Sr8AsP3Br4 (space group R-3m) | r²SCAN+rVV10 | mean Bader basin volume (Sr) 20.6 Å³ | mean Bader basin volume (As) 44.6 Å³ | mean Bader basin volume (P) 42.5 Å³ | mean Bader basin volume (Br) 42.3 Å³
NaAg2PO4 (space group I-42m) | DFT-r2SCAN | mean Bader basin volume (Na) 8.9 Å³ | mean Bader basin volume (Ag) 18.7 Å³ | mean Bader basin volume (P) 2.9 Å³ | mean Bader basin volume (O) 14.3 Å³
LaPdGaGe2 (space group I-4m2) | DFT-r2SCAN | mean Bader basin volume (La) 22.4 Å³ | mean Bader basin volume (Pd) 20.4 Å³ | mean Bader basin volume (Ga) 16.8 Å³ | mean Bader basin volume (Ge) 19.9 Å³
Rb2In7Bi (space group P-4m2) | DFT-r2SCAN | mean Bader basin volume (Rb) 28.6 Å³ | mean Bader basin volume (In) 32.5 Å³ | mean Bader basin volume (Bi) 38.4 Å³
YIrGa3 (space group Pm-3m) | DFT-r2SCAN | mean Bader basin volume (Y) 14.6 Å³ | mean Bader basin volume (Ir) 22.5 Å³ | mean Bader basin volume (Ga) 16.6 Å³
Na2TlAsCl6 (space group R3) | r²SCAN+rVV10 | mean Bader basin volume (Na) 9.2 Å³ | mean Bader basin volume (Tl) 31.8 Å³ | mean Bader basin volume (As) 14.4 Å³ | mean Bader basin volume (Cl) 32.9 Å³
AgAu2F8 (space group P2_1/c) | DFT-r2SCAN | mean Bader basin volume (Ag) 15.2 Å³ | mean Bader basin volume (Au) 16.9 Å³ | mean Bader basin volume (F) 13.7 Å³
MgFe2Al9 (space group P6/mmm) | DFT-r2SCAN | mean Bader basin volume (Mg) 9.3 Å³ | mean Bader basin volume (Fe) 29.9 Å³ | mean Bader basin volume (Al) 13.6 Å³
Cs4In2S5 (space group P-1) | r²SCAN+rVV10 | mean Bader basin volume (Cs) 38.6 Å³ | mean Bader basin volume (In) 19.1 Å³ | mean Bader basin volume (S) 36.8 Å³
YFeRuB2 (space group I-4m2) | DFT-r2SCAN | mean Bader basin volume (Y) 14.0 Å³ | mean Bader basin volume (Fe) 11.1 Å³ | mean Bader basin volume (Ru) 16.2 Å³ | mean Bader basin volume (B) 11.9 Å³
La2Te2S (space group Cmc21) | r²SCAN+rVV10 | mean Bader basin volume (La) 23.2 Å³ | mean Bader basin volume (Te) 46.1 Å³ | mean Bader basin volume (S) 27.4 Å³
SrLaPt2 (space group P4/mmm) | DFT-r2SCAN | mean Bader basin volume (Sr) 18.7 Å³ | mean Bader basin volume (La) 19.9 Å³ | mean Bader basin volume (Pt) 30.1 Å³
Na6O(AsO4)Cl (space group F-43m) | DFT-r2SCAN | mean Bader basin volume (Na) 9.7 Å³ | mean Bader basin volume (As) 8.0 Å³ | mean Bader basin volume (O) 20.6 Å³ | mean Bader basin volume (Cl) 44.3 Å³
LiCo(SO4)F (space group P-1) | r²SCAN+U | mean Bader basin volume (Li) 3.3 Å³ | mean Bader basin volume (Co) 9.2 Å³ | mean Bader basin volume (S) 3.4 Å³ | mean Bader basin volume (O) 14.8 Å³ | mean Bader basin volume (F) 13.6 Å³
C11H11NO4 (space group P-1) | r²SCAN+rVV10 | mean Bader basin volume (C) 9.0 Å³ | mean Bader basin volume (H) 4.5 Å³ | mean Bader basin volume (O) 16.8 Å³ | mean Bader basin volume (N) 12.5 Å³
CaAu6In2 (space group C2/m) | DFT-r2SCAN | mean Bader basin volume (Ca) 12.1 Å³ | mean Bader basin volume (Au) 21.7 Å³ | mean Bader basin volume (In) 17.0 Å³
YVFe10Co (space group Imm2) | DFT-r2SCAN | mean Bader basin volume (Y) 14.2 Å³ | mean Bader basin volume (V) 11.3 Å³ | mean Bader basin volume (Fe) 13.3 Å³ | mean Bader basin volume (Co) 13.7 Å³
BaCuAl (space group P213) | DFT-r2SCAN | mean Bader basin volume (Ba) 29.7 Å³ | mean Bader basin volume (Cu) 30.2 Å³ | mean Bader basin volume (Al) 20.1 Å³
HfZr2Co4As4 (space group Pm) | DFT-r2SCAN | mean Bader basin volume (Hf) 13.8 Å³ | mean Bader basin volume (Zr) 13.6 Å³ | mean Bader basin volume (Co) 13.0 Å³ | mean Bader basin volume (As) 20.5 Å³
Pr2Co2I (space group P6_3/mmc) | r²SCAN+rVV10 | mean Bader basin volume (Pr) 23.2 Å³ | mean Bader basin volume (Co) 19.4 Å³ | mean Bader basin volume (I) 40.6 Å³
K2SbF6 (space group P4_2/mnm) | DFT-r2SCAN | mean Bader basin volume (K) 20.4 Å³ | mean Bader basin volume (Sb) 11.6 Å³ | mean Bader basin volume (F) 18.5 Å³
AuIn3Sn (space group C2/m) | DFT-r2SCAN | mean Bader basin volume (Au) 25.6 Å³ | mean Bader basin volume (In) 24.9 Å³ | mean Bader basin volume (Sn) 27.9 Å³
B2 NdTl | DFT-r2SCAN | mean Bader basin volume (Nd) 23.9 Å³ | mean Bader basin volume (Tl) 34.8 Å³
ScSbTe (space group I4/mmm) | r²SCAN+rVV10 | mean Bader basin volume (Sc) 12.3 Å³ | mean Bader basin volume (Sb) 28.6 Å³ | mean Bader basin volume (Te) 35.3 Å³